Simulation summary

According to DD-PBE0 on HSE06 geometries, the complex formed by a substitutional Ge atom and Fe in an interstitial position (Ge_Si–Fe_i) in diamond cubic silicon (space group Fd-3m) (charge +1, spin 3/2, about Cs symmetry, nucleus: Si with 4 Si at 2.36 to 2.42 Å and 1 Fe at 2.71 Å, 2.71 Å from the atom with the most spin, mean of 2 alike) has an integrated spin magnetization in the atom's Voronoi volume of 0.020 electrons.